Computed values

Calculations on orthorhombic titanium disilicide (space group Fddd, #70) (C54 structure, axes b < a < c, in compression along [001], other stresses relaxed) with DFT (PBEsol) (remark: not checked against measurements; in r2SCAN an instability sets in before the peak) yield an ideal compressive strength (first peak of the true stress) of 85.1 GPa and an engineering compressive strain at the peak stress of 16.6 %.

With HSE06 on r²SCAN geometries, we obtain for an O atom (bonded to 2 In and 2 Zn at 1.96 to 2.15 Å) in amorphous InGaZnO4 of low density (5.53 g/cm³) (defect-free, quenched sample 6) (remark: such values missed their lab check; a learned potential made the glass; the sign means little, as η is near 1) a quadrupole coupling C_Q of ¹⁷O of -2.79 MHz.

Calculations on SiMe2(NMe2)2 adsorbed on bare Si0.5Ge0.5(100), with buckled dimers (p(2×2)) (molecularly adsorbed at 0.82 per nm²) with r²SCAN+rVV10 (remark: this method missed its lab check; one random arrangement of the alloy; at best metastable, as a reacted form is lower in r2SCAN+rVV10) yield an adsorption energy (negative if bound) of -1.72 eV.

Calculations on a Si dangling bond (backed by two Si and one Ge, a centre of the Pb family) near the interface of SiO2 on pseudomorphic Si0.75Ge0.25(001) with the in-plane lattice constant of Si (d_int = 0.9 Å (in Si0.75Ge0.25, from interface #1)) with TASK (remark: one site in one model; the same calculation in HSE06 failed its lab check on Si and SiC) yield an effective correlation energy U (charge 0) of 0.80 eV.

With r²SCAN+rVV10, we obtain for an isolated slab with 12 metal-atom layers built from bulk P21/c Hf0.5Zr0.5O2 in the (100) orientation (bare, with alternating planes of hafnium and zirconium) (remark: not checked against measurements) a mean bond length in cation layer 1 (counted from the surface, mean of both faces) of 2.078 Å, a mean bond length in cation layer 2 (counted from the surface, mean of both faces) of 2.130 Å, a mean bond length in cation layer 3 (counted from the surface, mean of both faces) of 2.135 Å, a mean bond length in cation layer 4 (counted from the surface, mean of both faces) of 2.134 Å, a mean bond length in cation layer 5 (counted from the surface, mean of both faces) of 2.134 Å and a mean bond length in cation layer 6 (counted from the surface, mean of both faces) of 2.134 Å.

With HSE06-D3(BJ)//r²SCAN+rVV10, we obtain for the etch step (*O)Si(OH)3 + HCOOH(g) → *OH + Si(OCHO)(OH)3(g) (HCOOH breaking the last Si-O back bond; once the site has reacted with 2 H2O) on single-silanol-terminated (101) surface of α-cristobalite SiO2 with a hydroxyl density of 4.9 nm⁻² (1.63 nm² supercell) (remark: r2SCAN+rVV10 missed its lab check on barriers) an activation barrier (from the adsorbed state) of 1.96 eV, a transition-state energy (relative to the separated reactants) of 1.09 eV, a reverse barrier (from the adsorbed products) of 1.40 eV and an overall barrier (largest rise from any state to a later one, desorption included) of 1.96 eV.

With HSE06 on r²SCAN+rVV10 geometries, we obtain for zb-Al0.75Sc0.25N with 6.25% of the cations replaced by Mg and 2.08% of the N sites left vacant for charge compensation (cell and ions relaxed to zero stress, single Al33Sc12Mg3N47 SQS cell) (remark: not checked against measurements) an energy relative to the wurtzite phase of 129.0 meV per formula unit.

With DFT (r2SCAN), we obtain for phosphorus at the nitrogen position (PN) in indium nitride a distance from the P atom to its nearest neighbour, In (charge 0) of 2.41 Å and a displacement of the P atom from the lattice site (charge 0) of 0.03 Å.